We ran the study of a molecule's splitting in DFT (r2SCAN, on a path from the gas that only a learned potential relaxed) on a spinel cobalt rhodite(100) slab (remark: on (100)) and found that its dissociative adsorption barrier of gas-phase H2O (r2SCAN) is 0.00 eV.